DFT results

VFeSb (space group F-43m) | HSE06 hybrid DFT | calculated band gap: 0.00 eV
(110) NiSrO₃ surface (space group Pm3̄m, no. 221) | r2SCAN meta-GGA | surface energy: 0.89 J/m2
GaCuTeS (space group Cc, no. 9) | AMSET (on r2SCAN's bands) | mobility of electrons in the cell: 977.0 cm²/(V s) | mobility of holes in the cell: 177.6 cm²/(V s)
Fe₃Ta₄ (space group P6/mmm, no. 191) | r2SCAN meta-GGA | volume: 15.0 Å³/atom
BaFe2O4 (space group Cmc21) | r2SCAN+U | net moment per magnetic atom with spins free to turn: 0.00 μB
Mn₂GaO₅B (space group Pbam, no. 55) | r2SCAN+U | bulk modulus: 170 GPa
Zr3In (space group Pm-3m) | r2SCAN meta-GGA | shear modulus: 55 GPa | Young's modulus: 140 GPa
BaSiSe₃ (space group C2/m, no. 12) | r2SCAN+rVV10 | shear modulus: 14 GPa | Young's modulus: 37 GPa